MgV<sub>6</sub>O<sub>15</sub> (space group Cm) | DFT (r2SCAN) | cell volume per atom: 12.1 Å³/atom
InI (space group Fm-3m) | r2SCAN+rVV10 | formation energy: -0.46 eV per atom [experimental value: InI (Cmcm): formation enthalpy = -0.603 eV/atom (298 K)]
TiTa<sub>2</sub>SbTe<sub>6</sub> (space group Fmm2), temperature: 600, bands: hse06, doping: 21 | r2SCAN's bands fitted to HSE06's (with spin-orbit coupling) | band gap E<sub>g</sub> used in the calculation (HSE06 including spin–orbit interaction, overlap counted as negative): 0.77 eV
Y<sub>2</sub>InTe<sub>4</sub> (space group P-3m1), no spin | vdW-DF3-opt2 | ρ<sub>calc</sub>: 5.72 g cm⁻³ | DOS at E<sub>F</sub>: 0.59 per eV per atom
TlInF<sub>6</sub> (space group R-3) | DFT (r2SCAN) | minimum directional electron effective mass: 0.50 m_0 | effective electron mass m<sub>n</sub>* in the direction of largest mass: 0.58 m_0 | conduction-band density of states effective mass: 0.54 m_0 | abs(E<sub>c</sub>↑ − E<sub>c</sub>↓): 0.00 eV | lowest hole effective mass in any crystal direction: 1.98 m_0 | effective hole mass m<sub>h</sub>* along the direction of largest mass: 3.10 m_0
CuNb<sub>3</sub>O<sub>8</sub> (space group P-1) | DFT-PBEsol | B<sub>0</sub>: 158 GPa
CoNi<sub>2</sub>Si<sub>6</sub> (space group Immm), (100) face, no spin | DFT (r2SCAN) | surface energy γ: 1.59 J m⁻²
TiAg<sub>7</sub>Cd<sub>3</sub>Al<sub>3</sub>B<sub>4</sub> (space group P3m1) | DFT (r2SCAN) | formation energy: -0.17 eV per atom
ZnNiO<sub>2</sub> (space group P4/mmm), temperature: 300 | Boltzmann equation in r2SCAN+U (remark: without scattering by spins) | average lattice thermal conductivity at 300 K (r2SCAN+U): 19.8 W/m-K | κ<sub>lat</sub> along the lowest-conductivity axis (T = 300 K, BTE, r²SCAN+U): 18.56 W/m-K | κ<sub>L</sub>,max/κ<sub>L</sub>,min at 300 K from the r²SCAN+U phonon BTE: 1.10
YSc<sub>2</sub>Ti<sub>3</sub>B<sub>12</sub> (space group P6mm) | DFT (r2SCAN) | computed electronic band gap: 0.00 eV
TiVPt4 (space group Pmmm) | DFT-PBEsol | net spin moment: 0.00 Bohr magnetons per atom
SrSc<sub>2</sub>Se<sub>4</sub> (space group P2/m), (111) face | r2SCAN+rVV10 | surface energy γ: 0.49 J m⁻²
Mg<sub>6</sub>Ti<sub>3</sub>O<sub>5</sub>N<sub>4</sub> (space group P-3m1) | DFT (r2SCAN) | minimum plasma energy over polarizations: 0.00 eV | plasma frequency anisotropy ω<sub>p</sub>,mid/ω<sub>p</sub>,max along the principal axes: 1 | integrated solar absorptance A<sub>sol</sub> of an optically flat surface: 60 % | daylight transmittance at a film thickness of 200 nm: 20 % | negative of the ratio of the real to the imaginary part of the permittivity at 555 nm: 0.00 | reflectivity R(λ = 555 nm): 9 %
AlSbO4 (space group Cmm2), gap: G0W0, wavelength: 589, thickness: 500 | r2SCAN with independent particles and G0W0's gap | optical absorption coefficient α at 589 nm: 0.00 per μm | maximum theoretical power conversion efficiency (PCE) of a solar absorber layer 500 nm thick: 2.3 % | high-frequency dielectric constant ε<sub>∞</sub> in the independent-particle approximation: 3.36
GaGe<sub>8</sub>As (space group R3m), temperature: 300 | DFT (r2SCAN) | max. principal κ<sub>L</sub> (300 K, BTE, r2SCAN): 44.77 W/m-K | isotopically pure average lattice thermal conductivity at 300 K (r2SCAN, BTE): 46.59 W/m-K | four-phonon scattering fraction for heat-carrying modes at 300 K from the Boltzmann transport equation with r2SCAN: 8.3 % | phonon MFP at 50% of cumulative κ<sub>L</sub> at 300 K from the Boltzmann transport equation with r2SCAN: 216.4 nm | lattice thermal conductivity κ<sub>a</sub> at 300 K from r2SCAN BTE calculations: 44.77 W/m-K | BTE-calculated b-direction phonon thermal conductivity κ<sub>ph</sub> at 300 K in r2SCAN: 44.77 W/m-K
PdZn3 (space group I4/mmm) | DFT (r2SCAN) | net spin moment: 0.00 Bohr magnetons per atom